Simulation summary

Q: What does DFT-r2SCAN give for Si: silicon with 1 B added and 3 Si removed, in charge state −2, structure 22a4dc?
A: The total energy change from the initial state is 0.05 eV.